Calculated properties

With PBEsol+D3(BJ), we obtain for Ga5AlAs4Sb2 (Pmm2, #25) (remark: doubtful: it includes the strain energy of another functional's geometry) a formation energy of -0.17 eV per atom. Calculations on Pb2MgGeSe2S2 (C2, #5) with HSE06 yield a formation energy of -0.64 eV per atom. Calculations on CoPt5 (P4/mmm, #123) with SOGGA (remark: doubtful: it includes the strain energy of another functional's geometry) yield a formation energy of -0.04 eV per atom. With r2SCAN+SOC, we obtain for Ca5LaN4 (C2/m, #12) (remark: doubtful: it includes the strain energy of another functional's geometry) a formation energy of -0.98 eV per atom. Calculations on barium platinate (BaPtO3) (P6_3mc, #186) with r²SCAN yield a formation energy of -1.75 eV per atom. Calculations on YBiV2O8 (I-4m2, #119) with HSE06 yield a formation energy of -2.57 eV per atom. With PBEsol, we obtain for Cu2HgSiTeS3 (Cm, #8) a formation energy of -0.32 eV per atom. With optB86b-vdW, we obtain for Ti6Co2NiPd3 (Cmmm) (remark: doubtful: it includes the strain energy of another functional's geometry) a formation energy of -0.46 eV per atom. With HSE06, we obtain for LaYAgAl (F-43m, #216) (remark: doubtful: it includes the strain energy of another functional's geometry) a formation energy of -0.39 eV per atom. Calculations on Mg2BeCd3Te6 (P3m1, #156) with r²SCAN yield a formation energy of -0.66 eV per atom. Calculations on K3H2F (Immm, #71) with r2SCAN+rVV10 yield a formation energy of -1.19 eV per atom. With r2SCAN+rVV10, we obtain for a two-dimensional (2D) nanosheet of Cu2CrS4 (I-42m, #121) (1-layer slab) a formation energy of -0.42 eV per atom.